Calculated properties

N₄WZr₄ (space group I4/m)
functional: vdW-DF3-opt2
D(E) averaged from about 0.2 eV below to about 0.2 eV above E_F: 0.212 states/eV per atom

Hf4TiN4 (space group I4/m)
functional: BLYP
D(E) averaged from about 0.2 eV below to about 0.2 eV above E_F: 0.466 states/eV per atom